## GaCu2BTe4 (No. 82), -1% strain applied along the [100] axis
B3PW91 results
calculated smallest valence-to-conduction band gap at the same k-point: 2.094 eV

## 9R-ZnS (R3m)
GW (G0W0@r²SCAN) results
calculated smallest valence-to-conduction band gap at the same k-point: 3.639 eV
experimental value: ZnS (sphalerite, F-43m): band gap 3.7 eV (0 K)

## chalcopyrite ZnSiN2
GW (G0W0@r²SCAN) results
calculated smallest valence-to-conduction band gap at the same k-point: 4.964 eV

## beta-As2Te3 (No. 166), -1.5% strain applied along the [0001] axis
HISS results
calculated smallest valence-to-conduction band gap at the same k-point: 0.526 eV
experimental value: unstrained As2Te3 (C2/m): band gap 1.0 eV (298 K)

## titanium tin platinum sulfide Ti2Sn2PtS10 (No. 164)
PBEsol results
calculated smallest valence-to-conduction band gap at the same k-point: 0.477 eV

## calcium yttrium lithium sulfide CaYLiS3 (No. 12)
r2SCAN results
calculated smallest valence-to-conduction band gap at the same k-point: 2.137 eV

## rubidium lithium rhodium bromide Rb2LiRhBr6 (No. 164), +3% strain applied along the [11-20] axis
PBEsol results
calculated smallest valence-to-conduction band gap at the same k-point: 1.422 eV

## strontium magnesium selenide SrMg2Se3 (No. 71), constrained to the CaMg2Se3 lattice
optB86b-vdW results
calculated smallest valence-to-conduction band gap at the same k-point: 2.084 eV

## HgAg2GeS2Te2 (No. 5), -1.5% strain applied along the [010] axis
r²SCANh results
calculated smallest valence-to-conduction band gap at the same k-point: 0.743 eV

## rubidium zinc fluoride Rb2ZnF4 (No. 139), constrained to the Rb2CdF4 lattice
HSE06 results
calculated smallest valence-to-conduction band gap at the same k-point: 7.303 eV

## sodium lithium sulfide NaLiS (No. 216)
PBEsol0 results
calculated smallest valence-to-conduction band gap at the same k-point: 4.768 eV

## Pb5SSe2Te2 (No. 160)
HSE06 results
calculated smallest valence-to-conduction band gap at the same k-point: 0.781 eV

## BaCuBiTe3 (P21/m)
SCAN0 results
calculated smallest valence-to-conduction band gap at the same k-point: 2.043 eV

## cesium beryllium arsenide Cs4BeAs2 (No. 166)
r²SCAN0 results
calculated smallest valence-to-conduction band gap at the same k-point: 2.568 eV

## CdCN2 (No. 166), -0.5% biaxial strain parallel to (0001)
evGW0@r²SCAN results
calculated smallest valence-to-conduction band gap at the same k-point: 4.117 eV

## In2ZnCu2Se3S2 (No. 8)
HSE06 results
calculated smallest valence-to-conduction band gap at the same k-point: 1.095 eV
hole effective mass (harmonic mean over directions): 0.377 m₀

## InGa3Te3Se (P3m1), -0.75% biaxial strain in the (0001) plane
DSH results
calculated smallest valence-to-conduction band gap at the same k-point: 1.735 eV

## half-Heusler BiRhZr
QSGW results
calculated smallest valence-to-conduction band gap at the same k-point: 1.721 eV

## magnesium silver chloride MgAgCl3 (No. 148)
HSE06 results
calculated smallest valence-to-conduction band gap at the same k-point: 4.687 eV

## ordered Mg0.75Zn0.25O (No. 47), uniaxial [010] strain of -3%, laterally clamped
TASK results
calculated smallest valence-to-conduction band gap at the same k-point: 5.827 eV

## ordered Mg0.75Hg0.25O (No. 47)
LDA results
calculated smallest valence-to-conduction band gap at the same k-point: 1.443 eV

## TiMgCu2S2Se2 (No. 42)
r²SCANh results
calculated smallest valence-to-conduction band gap at the same k-point: 1.599 eV

## GaAl2As3 (Imm2), at 4 GPa
HLE17 results
calculated smallest valence-to-conduction band gap at the same k-point: 2.131 eV

## GeC (P42/mnm)
HSE06 results
calculated smallest valence-to-conduction band gap at the same k-point: 3.220 eV